First-principles data

According to harmonic transition-state theory on r2SCAN+rVV10//rev-vdW-DF2, the reaction MoOI* → MoI* + O* on Mo(321) (remark: the same calculation in rev-vdW-DF2 missed its lab check on barriers) has a log10 of the forward rate constant in s⁻¹ (200 °C) of 5.4, a log10 of the forward rate constant in s⁻¹ (300 °C) of 6.7, a log10 of the forward rate constant in s⁻¹ (400 °C) of 7.6 and a log10 of the backward rate constant in s⁻¹ (300 °C, per site at unit coverages) of 7.4.